Calculated properties

Formula & Case & Method & Remark & Result \\
\hline
bare α-Al2O3(0001) & surface O atom (bonded to H and 3 Al; 0.1 Å below the adsorbate-free surface's top heavy atom) beside reacted H2Se (split into HSe (on Al) and H (on O)), coverage 0.73 per nm² & r2SCAN on r2SCAN+rVV10 geometries & other products may be lower & net Bader charge of the oxygen atom in the ground state -1.54 e; Bader charge on O in the core-hole state, including the charge of the hole -0.98 e \\
α-quartz silica & tin–oxygen complex (Sn_Si–Oᵢ), charge -2, atom: O with 2 Si at 1.81 to 1.90 Å, 1 Sn at 2.04 Å and 1 O at 2.25 Å, part of the defect & DFT-r2SCAN & - & net Bader charge on O in the ground state -1.51 e; Δq_Bader(O) relative to the pristine bulk 0.11 e \\